{"compound": "Mg2FeGa3", "space_group": "P63/mmc", "method": "HISS", "density of states N(E) averaged over approximately EF ± 0.4 eV [states/eV per atom]": 0.223, "spin polarization near the Fermi level [%]": -10.06, "largest atomic spin magnetic moment [μ_B]": 2.774}
{"compound": "Hf2PdNi3Al2", "space_group": "P3m1", "system": "neutral nickel on the aluminum site (Ni_Al) (next to 6 Ni), calculated in a cell of 32 atoms", "method": "GGA-PBEsol", "density of states N(E) averaged over approximately EF ± 0.4 eV [states/eV per atom]": 0.593}
{"compound": "NbW6Mo", "space_group": "P4/mmm", "system": "neutral tungsten vacancy (V_W) (site 3 of 3), calculated in a cell of 32 atoms", "method": "N12", "density of states N(E) averaged over approximately EF ± 0.4 eV [states/eV per atom]": 0.526}
{"compound": "TaB", "space_group": "Fm-3m", "method": "HSE", "density of states N(E) averaged over approximately EF ± 0.4 eV [states/eV per atom]": 0.143}
{"compound": "Ta3W", "space_group": "P4/mmm", "method": "r²SCAN", "density of states N(E) averaged over approximately EF ± 0.4 eV [states/eV per atom]": 1.038, "isotropic shear modulus μ (Hill approximation) [GPa]": 74.26, "Young's modulus (Voigt–Reuss–Hill average) [GPa]": 201.0, "ν_VRH": 0.353, "speed of sound (longitudinal, polycrystalline) [km/s]": 4.345, "vt (polycrystal) [km/s]": 2.069}
{"compound": "Sr3Ti2AlO9", "space_group": "P-3m1", "system": "niobium dopant on a titanium site (Nb_Ti), 1 out of 6", "method": "r²SCAN", "density of states N(E) averaged over approximately EF ± 0.4 eV [states/eV per atom]": 0.320}
{"compound": "Hf4Mn", "space_group": "I4/m", "system": "Zr substituting for Hf, 1 in 20", "method": "LDA", "density of states N(E) averaged over approximately EF ± 0.4 eV [states/eV per atom]": 1.074}
{"compound": "Zr2Ta3C5", "space_group": "R-3m", "system": "O substituting for C (site 3 of 3), 20% O", "method": "HSE12s", "density of states N(E) averaged over approximately EF ± 0.4 eV [states/eV per atom]": 0.324}
{"compound": "Co2FeNi", "space_group": "Pmm2", "method": "r²SCAN", "remark": "doubtful: this method may have relaxed the cell to another structure than the given one", "density of states N(E) averaged over approximately EF ± 0.4 eV [states/eV per atom]": 0.811, "spin polarization near the Fermi level [%]": -67.91, "largest atomic spin magnetic moment [μ_B]": 2.996}
{"compound": "Ta4Nb4AsP7", "space_group": "Cm", "system": "neutral tantalum on the niobium site (Ta_Nb) (site 3 of 4), calculated in a cell of 32 atoms", "method": "GGA-PBEsol", "density of states N(E) averaged over approximately EF ± 0.4 eV [states/eV per atom]": 0.203}
{"compound": "Hf5S3Se5Te2", "space_group": "P3m1", "system": "phosphorus dopant on a selenium site (P_Se) (site 2 of 5), 1 out of 15", "method": "r²SCAN+SOC", "density of states N(E) averaged over approximately EF ± 0.4 eV [states/eV per atom]": 0.136}
{"compound": "LaScGa6", "space_group": "P4/mmm", "system": "neutral interstitial nitrogen atom (N_i), calculated in a cell of 32 atoms", "method": "r²SCAN+SOC", "density of states N(E) averaged over approximately EF ± 0.4 eV [states/eV per atom]": 0.415}